{"compound": "AlBP₂", "space_group": "#115", "method": "LDA", "remark": "doubtful: the cell and its end members may not have kept one structure", "formation energy referenced to the F4̄3m phases of BP and AlP [meV atom⁻¹]": 261.1}